First-principles data

r2SCAN+U gives rhombohedral BaMnF6 (11-20) [No. 166] a γ_surf of 0.30 J m-2.
r2SCAN+U gives Mn2SiO4 [Pnma] a maximum local moment m_max of 4.26 μB, a magnetization of 0.00 T and an energy gain of the FM state over the most stable alternative spin configuration of -23 meV per magnetic atom. As measured, Mn2SiO4 (Pnma) has an ordered moment of 5 μB (orthorhombic, for Mn, 4.2 K).
r2SCAN+U predicts that orthorhombic Ca2Cu3Mn3Tc8O24 [No. 47] (remark: the magnetic order is undecided) has a maximum local moment m_max of 4.09 μB, a magnetization of 0.11 T and an energy gain of the FM state over the most stable alternative spin configuration of -183 meV per magnetic atom.
r2SCAN+rVV10 predicts that triclinic Cu2Hg2SnO5 [No. 2] has a magnetization M of 0.00 μ_B/atom.
r2SCAN predicts that ZnMo2O5 [P21/c] has a volume per atom of 11.2 A^3/atom.
r2SCAN+rVV10 gives rhombohedral InZr3F13 [No. 166] a compression modulus of 46 GPa.
r2SCAN gives tetragonal Y2Cr3Sn5 [No. 123] an E_f of -0.09 eV/atom.
r2SCAN gives monoclinic Li2Fe3N3 [No. 8] a density of 4.66 g/cm3, a cohesive energy per atom of 4.19 eV/atom and an electronic DOS g(EF) of 0.078 per eV per atom.
r2SCAN+U gives PbWO3 [P1] a rigidity modulus of 63 GPa and a Young's modulus of elasticity of 163 GPa.
r2SCAN predicts that Sc2WN4 [Cmcm] has a magnetization M of 0.00 μ_B/atom.
r2SCAN+rVV10 gives orthorhombic ZrMo2O7 [No. 52] (remark: the magnetic order is undecided) a maximum local moment m_max of 0.23 μB, a magnetization of 0.08 T, an abs(P(EF)) of 23 % and an energy gain of the FM state over the most stable alternative spin configuration of 0.0 meV per magnetic atom.
r2SCAN gives the (102) surface of Nb4V12SiB9 [P4/mcc] a γ_surf of 3.36 J m-2.